DFT results

BLYP gives a 2D sheet of ordered HfTe₁.₅S₁.₅ a density of states within about 0.4 eV of the Fermi level of 0.188 states/eV per atom. DFT (PBE) predicts that Si₃CGe₂ (space group No. 8) has a density of states within about 0.4 eV of the Fermi level of 0.137 states/eV per atom. GFN1-xTB (tight binding) predicts that Si₂GeC (space group No. 115) has a density of states within about 0.4 eV of the Fermi level of 0.113 states/eV per atom. DFT (LDA) gives CaSn₂CuO₄ (space group No. 99) (remark: doubtful) a density of states within about 0.4 eV of the Fermi level of 0.246 states/eV per atom. PBE+D3(BJ) gives ordered Sn₀.₂₅Si₁.₂₅Ge₀.₅C (space group No. 156) a density of states within about 0.4 eV of the Fermi level of 0.169 states/eV per atom. DFT (r2SCAN) gives W₃CrMo₂N₆ (space group No. 146) a density of states within about 0.4 eV of the Fermi level of 0.525 states/eV per atom. DFT (PBE) gives a Fe substitutional on Co in CoPd₂Ni (space group No. 25) (25% Fe-doped) a density of states within about 0.4 eV of the Fermi level of 1.125 states/eV per atom, a spin polarisation near the Fermi level of -59.55 %, a net spin moment of the cell of 13.54 μB and a largest spin moment on one atom of 2.996 μB. r2SCAN+SOC predicts that a N substitutional on C (next to 3 Nb and 3 Ta) in HfTa₂Nb₂C₅ (space group No. 8) (1 out of 15) has a density of states within about 0.4 eV of the Fermi level of 0.289 states/eV per atom. DFT (PBEsol) predicts that a neutral Hf monovacancy in Hf₂Ge (space group No. 140) (24 atoms per supercell) has a density of states within about 0.4 eV of the Fermi level of 0.655 states/eV per atom. DFT (r2SCAN) predicts that a neutral Mg monovacancy (site 3 of 4) in Mg₇La (space group No. 123) ((001)-oriented, in-plane biaxial strain of +2%, supercell size 64 atoms) has a density of states within about 0.4 eV of the Fermi level of 0.494 states/eV per atom. DFT (LDA) predicts that a Cl substitutional on Te (site 1 of 6) in ordered W₀.₇₅Mo₀.₂₅S₀.₅Te₁.₅ (space group No. 6) (8.33% Cl-doped) has a density of states within about 0.4 eV of the Fermi level of 0.279 states/eV per atom. DFT (PBE) gives C substituting for N in ZrAlN2 (space group P-3m1) (5.56% C) a density of states within about 0.4 eV of the Fermi level of 0.244 states/eV per atom. r2SCAN+rVV10 predicts that a Ge substitutional on C in ordered Hf₀.₅Zr₀.₅C (space group No. 166) (1 out of 32) (remark: doubtful: the k-mesh, or the interpolation on it, may be too coarse) has a density of states within about 0.4 eV of the Fermi level of 0.091 states/eV per atom. DFT (PBEsol) gives a Zr substitutional on Hf (site 1 of 6) in Hf₆CN₃ (space group No. 6) (16.7% Zr-doped) a density of states within about 0.4 eV of the Fermi level of 0.475 states/eV per atom. DFT (PBEsol) predicts that a neutral Y interstitial in LaYCuO₄ (space group No. 107) (35 atoms per supercell) has a density of states within about 0.4 eV of the Fermi level of 0.066 states/eV per atom. DFT (PBEsol) predicts that a neutral Ba monovacancy in Ba₂CuO₃ (space group No. 71) (30 atoms per supercell) has a density of states within about 0.4 eV of the Fermi level of 0.239 states/eV per atom.